Calculated properties

formula; case; method; shortest distance from the molecule's La to an inhibitor's H [angstrom]; height of the precursor's La relative to the undisturbed layer's topmost non-H atom [angstrom]; total Bader charge of the adsorbed molecule [e]
W(110) (clean surface); "tris(cyclopentadienyl)lanthanum adsorbed on a full inhibitor layer of butanethiol (bound by BuSH → C4H9S* + ½ H2; 6.1 per nm²), A = 1.48 nm² per cell"; r²SCAN+rVV10; 2.81; 3.4; 0.00